Calculated properties

When an intermediate in the gas-phase ligand-exchange reaction Rh(CH$_{2}$CHCH$_{2}$)(CO)$_{2}$ + Si$_{2}$H$_{6}$ → RhH(CO)$_{2}$ + CH$_{2}$CHCH$_{2}$SiH$_{2}$SiH$_{3}$ (2S+1 = 1, sole reacting bonds present: Rh–C (reactant side), Rh–H (product side)) is calculated with ωB97X-D3(BJ), the Si-C internuclear distance for the bond formed in going from reactants to products is 3.19 angstrom and the silicon-carbon bond order from Mayer analysis for the bond that the reaction forms is 0.08. When gaseous SiMe3(NC4H8)⁺ (doublet, cation of: trimethyl(pyrrolidino)silane) is calculated with ωB97X-D3(BJ), the centre-to-ligand Si–C distance is 1.850 angstrom, the Si–N distance is 1.854 angstrom, the narrowest C–Si–C angle is 114 degrees, the ∠(C–Si–C)_max is 115 degrees, the θ$_{min}$(C–Si–N) is 102 degrees and the largest C–Si–N bond angle is 105 degrees. We ran B3LYP-D4/C-PCM on the second transition state in the aqueous cleavage of the Si-C bond of Si(OH)3-C(SiH3)3 (a cluster model of SiC or SiCO) by F⁻ (3 further explicit waters, etchant at 1 mol/L, associative path; at this point: Si-C breaks and H transfer) and found that its internuclear distance of the scissile Si–C bond to the leaving group is 2.883 angstrom and its magnitude of the imaginary vibrational frequency is 119 1/cm. We ran ωB97X-D3(BJ) on gaseous SiMe2(SMe) (name: (methanethiolato)dimethylsilicon) and found that its centre-to-ligand Si–C distance is 1.875 angstrom, its Si–S distance is 2.128 angstrom, its C–Si–C angle is 111 degrees, its θ$_{min}$(C–Si–S) is 106 degrees and its largest C–Si–S bond angle is 111 degrees. We ran PBE0-D3(BJ) on gaseous Si(iPr)(OMe)3 and found that its central-atom-to-ligand Si-C distance is 1.861 angstrom, its shortest center-to-ligand Si-O distance is 1.631 angstrom, its maximum centre–ligand Si–O bond distance is 1.643 angstrom, its intrinsic atomic orbital charge on the central Si is 1.68 e and its q(Si) of the central atom from Bader analysis is 3.16 e. When the first transition state in the aqueous cleavage of the Si-C bond of SiF3-CH3 (a cluster model of a low-k organosilicate) by HF2⁻ (4 further explicit waters, etchant at 1 mol/L, associative path; at this point: Si-F forms) is calculated with B3LYP-D4/C-PCM, the internuclear distance of the scissile Si–C bond to the leaving group is 1.834 angstrom, the magnitude of the imaginary vibrational frequency is 130 1/cm, the forming Si–F bond distance is 2.280 angstrom and the ∠(forming bond, bond to LG) is 82 degrees. When the reactant-complex minimum on the gas-phase potential energy surface for the silylation Ni(CH$_{2}$CHCH$_{2}$)$_{2}$ + Si$_{2}$H$_{6}$ → Ni(CH$_{2}$CHCH$_{2}$)(SiH$_{3}$) + SiH$_{3}$CH$_{2}$CHCH$_{2}$ (calculated as a singlet) is calculated with ωB97X-D3(BJ), the Si-C internuclear distance for the bond formed in going from reactants to products is 2.66 angstrom and the silicon-carbon bond order from Mayer analysis for the bond that the reaction forms is 0.24. We ran B3LYP-D4/C-PCM on the third transition state in the aqueous cleavage of the Si-C bond of SiF3-CH3 (a cluster model of a low-k organosilicate) by HF2⁻ (2 further explicit waters, etchant at 1 mol/L, associative path; at this point: Si-C breaks and H transfer) and found that its internuclear distance of the scissile Si–C bond to the leaving group is 2.191 angstrom and its magnitude of the imaginary vibrational frequency is 1275 1/cm. We ran ωB97X-D3(BJ) on the transition state of the gas-phase reaction Hf(CH3)2Cp2 + cyclo[CH2SiH2CH2SiH2] → Hf(CH2SiH2CH2SiH2(cyclo[CHCHCHCHCH]))(CH3)2Cp (singlet path; second reactant: a molecular model of a carbosilane ring of two Si; surface modeled: a low-k organosilicate) (remark: another of the model's groups binds in the highest saddle, which may lie too low) and found that its forming Si–C bond length is 2.39 angstrom and its MBO of the forming Si–C bond is 0.30. We ran B3LYP-D4/C-PCM on the intermediate in the aqueous cleavage of the Si-C bond of Si(OH)2F-CH2SiH3 (a cluster model of SiC or SiCO) by water (3 further explicit waters, in pure water, associative path; at this point: adduct) and found that its internuclear distance of the scissile Si–C bond to the leaving group is 1.881 angstrom. When the second transition state in the aqueous cleavage of the Si-C bond of SiF3-CH3 (a cluster model of a low-k organosilicate) by OH⁻ (no further explicit waters, etchant at 1 mol/L, associative path; at this point: Si-C breaks and H transfer) is calculated with B3LYP-D4/C-PCM, the internuclear distance of the scissile Si–C bond to the leaving group is 2.349 angstrom and the magnitude of the imaginary vibrational frequency is 1644 1/cm. We ran ωB97X-D3(BJ) on gaseous SiMe(OMe)⁻ (doublet, anion of: methoxo(methyl)silicon) (remark: more diffuse functions might bind the anion more; the ion is at best metastable) and found that its centre-to-ligand Si–C distance is 1.943 angstrom, its Si–O distance is 1.749 angstrom and its angle C-Si-O is 94 degrees. We ran B3LYP-D4/C-PCM on the first transition state in the aqueous cleavage of the Si-C bond of Si(OH)F2-CH2SiH3 (a cluster model of SiC or SiCO) by HF (3 further explicit waters, etchant at 1 mol/L, associative path; at this point: Si-F forms and 2 H transfers) and found that its internuclear distance of the scissile Si–C bond to the leaving group is 1.846 angstrom, its magnitude of the imaginary vibrational frequency is 244 1/cm, its forming Si–F bond distance is 2.196 angstrom and its ∠(forming bond, bond to LG) is 84 degrees. When the transition state of the gas-phase reaction RuCp2 + SiH(NH2)3 → RuHCp + Si(NH2)3(cyclo[CHCHCHCHCH]) (singlet path; second reactant: a molecular model of a hydride on nitride; surface modeled: silicon nitride) is calculated with ωB97X-D3(BJ) (remark: another of the model's groups binds in the highest saddle, which may lie too low), the forming Si–C bond length is 2.30 angstrom and the MBO of the forming Si–C bond is 0.48.